Formula; Space group; Case; Theory; Remark; Result
Ruddlesden-Popper Sr3Zr2O7; -; stress-free, space group Cmc21, the ideal Ruddlesden-Popper cell's axes a ≤ b, single domain at 0 K and fixed strain; r2SCAN+rVV10 with PBEsol's Born charges and ε∞; not checked against measurements; "static permittivity along a 31.0; static permittivity along b 31.0; static permittivity along c 18.2"
cubic ZrN; No. 225; zirconium diffusion via vacancies, self-diffusion; PBEsol on r2SCAN geometries; "not checked against measurements; activation energies built on it missed their lab check"; migration barrier (in all three dimensions) 4.61 eV
polar orthorhombic (Pca21) HfO2 with Y on 6.25% of the cation sites and Ta on 6.25% of the cation sites; -; (001) film at -2% biaxial strain, one quasi-random Hf28Y2Ta2O64 cell; r2SCAN+rVV10; -; "density 10.502 g/cm³; effective polar phonon frequency 326 cm-1"
individual copper atom adsorbed on the (110) surface of molybdenum under an equibiaxial compressive strain of 3%; -; -; r2SCAN+rVV10; -; "distance to the nearest Mo atom (at its lowest site) 2.51 Å; height above the clean surface's outermost atom (at its lowest site) 1.95 Å; Bader charge (at its lowest site) -0.23 e; magnitude of its Hirshfeld spin moment (at its lowest site) 0.00 μB"
hydroxylated rutile SnO2(110), with 4.7 terminal OH and 4.7 bridging OH per nm², after adsorbing 4.7 HF per nm²; -; 1.29 nm² cell; r2SCAN+rVV10; sensitive to the slab's thickness; "mean Bader charge (added F bonded to 1 Sn) -0.76 e; mean F-Sn bond length (added F bonded to 1 Sn) 1.969 Å"
(CH3)3CN/Mo3Si(110) adlayer system with Si termination; -; 2.03 nm² cell; optB88-vdW//rev-vdW-DF2; "not checked against measurements; the surface itself rearranges; a forced packing, past saturation; may be far too high, as forms that rebuild the surface were set aside"; mean formation energy per adsorbate (4.9 per nm², against CH4(g), NH3(g) and H2(g)) 3.25 eV
gaseous ethylmethylamine (HNEtMe); -; N atom (bonded to H and 2 C), isolated molecule; RPBE ΔSCF on r2SCAN+rVV10 geometries; -; "core-level N 1s binding energy (from the vacuum level, calibrated to one measured line) 404.61 eV; core-level N 1s binding-energy shift (relative to N bonded to 3 H in gaseous NH3) -0.91 eV"
dissociation step C2(a) → 2 C(a) on CoSi2(111) with an outermost Si layer; -; -; r2SCAN+rVV10//rev-vdW-DF2; "not checked against measurements; the surface itself rearranges"; reaction energy (each species adsorbed separately) 1.62 eV
Pca2₁ HfO2 with Gd on 3.12% and Nb on 3.12% of the cation sites; -; stress-free, one quasi-random Hf30GdNbO64 cell, single domain, axis 1 the long one and 3 along the polarization as counted from fluorite; r2SCAN meta-GGA; not checked against measurements; "elastic constant C44 94 GPa; elastic constant C55 90 GPa; elastic constant C66 133 GPa"
Si(111), with one H on each top Si atom; -; "etch step (*Si)Si(OH)3 + H2O2(g) → *Si(OH) + Si(OH)4(g) (H2O2 breaking the last Si-Si back bond; once the site has reacted with 2 H2O), 1.15 nm² cell"; r2SCAN+rVV10; "its k-points omit Γ, so the gap may be too wide; may include the relief of strain in an etched pit"; calculated gap of the thin slab with its surface states (after the step, with any gaseous product gone) 1.49 eV
gaseous SiEt(OMe); -; name: ethyl(methoxo)silicon; CCSD(T)//ωB97X-D3(BJ); not checked against measurements; "vertical ionization energy 8.26 eV; adiabatic ionization energy 7.82 eV; adiabatic electron affinity 0.19 eV; anion vertical detachment energy 0.34 eV"
amorphous gallium-zinc oxide (2:1 Ga:Zn); -; "O vacancy holding one H (charge 0; as H on metal; the missing O was bonded to 2 Ga and 1 Zn; nearest metals Zn at 1.8 Å, Ga at 1.8 Å, Ga at 2.4 Å, Ga at 3.0 Å and Ga at 3.3 Å)"; LAK on r2SCAN geometries; "not checked against measurements; a learned potential made the glass; this form is never the stable one in HSE06"; "standard deviation of the whole ESR pattern from In, Ga and H hyperfine splittings 70.5 mT; standard deviation of the whole ESR pattern from In, Ga and H hyperfine splittings (without the nucleus that adds most) 2.7 mT; participation ratio of the spin (as a share of a cell of about 170 atoms) 0.041"
reaction Ti(Cp)* → Ti(cyclo[CCHCHCHCH])* + H* on Si/Ti-terminated C54-TiSi2(131) (axes a < b < c); -; -; r2SCAN+rVV10//rev-vdW-DF2; the same calculation in rev-vdW-DF2 missed its lab check; activation barrier from the adsorbed reactant 1.05 eV
one Nb atom on suspended single-layer 1H-WS2 with a vacancy cluster of one W plus three nearest-neighbour S atoms, cut from the top face; -; where it lands from below; r2SCAN+rVV10; -; "Bader charge of Nb 1.29 e; Hirshfeld moment of Nb 0.03 μB; net spin moment 1 μB; shortest Nb-S distance 2.38 Å; shortest Nb-W distance 3.02 Å"
Pca2_1 Hf0.5Zr0.5O2 (011) slab in vacuum (12 cation layers); -; polar axis c, Hf and Zr in alternate planes, with 1 × (OH⁻ added on the positive face and H⁺ added on the negative face) per 37 Å² cell; r2SCAN+rVV10; "not checked against measurements; sensitive to the arrangement of H"; vacuum level at the polarization's positive face minus that at its negative face 1.38 eV
a 4-atom Mo cluster on TiN(111), with a full layer of O in the places of the next N; -; lowest flat-lying form; r2SCAN+rVV10; an idealized termination; "shortest Mo-Mo distance within the cluster 2.28 Å; shortest distance to a surface O atom 2.04 Å; net Bader charge on the cluster 2.06 e; net Hirshfeld spin moment on the cluster 0.9 μB; adhesion energy against the free cluster frozen in this shape (positive if bound) 5.88 eV"
CoCp2 adsorbed on bare anatase TiO2(101); -; coverage 0.86 per nm², intact; r2SCAN+rVV10; the gap nearly closes, so it's sensitive to the cell and method; "net Bader charge on the adsorbate 0.59 e; vacuum level shift on adsorption -2.39 eV; magnitude of the adsorbate's Hirshfeld spin moment 0.35 μB"
gaseous CuCl(PMe3); -; name: chloro(trimethylphosphine)copper; ωB97M-V//ωB97X-D3(BJ); the ion is at best metastable; "Cu 4s share of the extra electron's orbital in the relaxed anion 62 %; P 3s share of the extra electron's orbital in the relaxed anion 5 %; P 3p share of the extra electron's orbital in the relaxed anion 5 %; share of the extra electron's orbital in the relaxed anion that lies outside the free atoms' occupied shells 21 %; root-mean-square radius of the extra electron's orbital in the relaxed anion 2.8 Å"
gas-phase reaction IrCp(vtms)(CO) → IrCp(vtms) + CO; -; vtms: vinyltrimethylsilane; CCSD(T)//PBE0-D3(BJ); not checked against measurements; bond dissociation enthalpy at 298 K 207.4 kJ/mol
alpha-Al2O3; No. 167; phosphorus on the oxygen site (PO), charge +1, atom: Al with 5 O at 1.74 to 2.28 Å and 1 P at 2.20 Å, 2.2 Å from the defect; r2SCAN ΔSCF; such values missed their lab check, which had only other elements; "core-level Al 2p binding-energy shift (relative to the perfect crystal) 0.12 eV; initial-state part of the Al 2p shift (relative to the perfect crystal) 0.35 eV; final-state (screening) part of the Al 2p shift (relative to the perfect crystal) -0.23 eV"
amorphous HfO2 film surface with an areal OH density of 6.7/nm²; -; "reaction [C5H7O2]* + Ru(EtCp)2 → EtCp* + [C5H7O2]Ru(EtCp)* (Ru(EtCp)2 = bis(ethylcyclopentadienyl)ruthenium) at a full inhibitor layer of acetylacetone (enol) (bound by Hacac + OH* → C5H7O2* + H2O; 3.3 per nm²), less one molecule per cell,, 1.19 nm² cell, gas at 10 Pa"; transition-state theory on HSE06-D3(BJ)//r2SCAN+rVV10; "not checked against measurements; crowded by its periodic images; from a constrained structure, not a true saddle; one patch of a glass that a learned potential made; the final products' energy is unknown; with estimated vibrations"; "log10 of the net rate per site in s⁻¹, ignoring competing reactions (150 °C) -56.0; log10 of the net rate per site in s⁻¹, ignoring competing reactions (250 °C) -45.7; log10 of the net rate per site in s⁻¹, ignoring competing reactions (350 °C) -38.6"
one added water molecule (whole or as two hydroxyls) in amorphous In-Zn oxide (In:Zn = 2:1); -; at a site beside a void where it rests at charge 0 as two hydroxyls, with O bonded to Zn at 2.00 Å, In at 2.17 Å, In at 2.56 Å, and O bonded to Zn at 1.93 Å, Zn at 1.98 Å, In at 2.55 Å; HISS; "a learned potential made the glass; not checked against measurements, and a related check on crystals missed; one site in one model"; energy as two hydroxyls less that as the whole molecule -0.67 eV
W(110) (clean surface); -; "reaction [C2H5S]* + HfCp(NMe2)3 → NMe2* + [C2H5S]Hf(C5H5)(NMe2)2 (HfCp(NMe2)3 = (cyclopentadienyl)tris(dimethylamido)hafnium) at a full inhibitor layer of ethanethiol (bound by EtSH → C2H5S* + ½ H2; 6.1 per nm²), less one molecule per cell,, 1.48 nm² cell, gas at 10 Pa"; transition-state theory on r2SCAN+rVV10; "not checked against measurements; from a constrained structure, not a true saddle; with estimated vibrations"; "log10 of the prefactor of the reaction from the adsorbed state in s⁻¹ (250 °C) 8.2; log10 of the rate constant of the reaction from the adsorbed state in s⁻¹ (250 °C) -14.0"
O-vacancy defect near the interface of an amorphous Al2O3 film on amorphous InGaZnO4; -; 5.1 Å into the amorphous Al2O3 from interface 1, total charge +1, reaction: H in the O vacancy → the vacancy + H on a nearby anion; r2SCAN + harmonic transition-state theory; "one path at one site in one model; only H's modes are counted; no tunnelling; not checked against measurements"; "kinetic isotope effect on the forward rate, hydrogen over deuterium (at 125 °C) 1.9; kinetic isotope effect on the forward rate, hydrogen over deuterium (at 400 °C) 1.6; kinetic isotope effect on the reverse rate, hydrogen over deuterium (at 125 °C) 3.8; kinetic isotope effect on the reverse rate, hydrogen over deuterium (at 400 °C) 2.3"